At the rev-vdW-DF2 level, cyclo-CH2CH2CH2CHCHCH_ads at the N/Ti-terminated TiN(100) surface shows a q_ads (Bader) of -0.57 e, an adsorbate-induced work function change, one adsorbate per 1.07 nm² of 0.10 eV and a harmonic ν_max of the adsorbate of 3052 cm⁻¹.
At the rev-vdW-DF2 level, CHCHCCCH* on Ni/Si-terminated NiSi(111) shows a q_ads (Bader) of -3.16 e, an adsorbate-induced work function change, one adsorbate per 1.16 nm² of -0.43 eV and a harmonic ν_max of the adsorbate of 3046 cm⁻¹.